Calculated properties

With rev-vdW-DF2, we obtain for the formation of surface-bound Al(acac) and one I adatom from Al(acac)I adsorbed on the Al/Rh-terminated (110) facet of RhAl (acac: acetylacetonate) (remark: this method puts whole depositions too far uphill; a pose with a barely broken bond is lower) an energy of reaction with all species adsorbed separately of -0.35 eV.